Simulation summary

Task: estimate the GGA-PBEsol result for the (001) surface of TiTaSi4 in P2/c (6.2 Å film).
Answer: DOS near E_F (about ±0.2 eV) 0.742 states/eV per atom

Q: What does GGA-PBE give for the (111) surface of vacancy-ordered double perovskite Cs2SnCl6 (18.6 Å thick)?
A: The E_vac − E_CBM is 4.20 eV.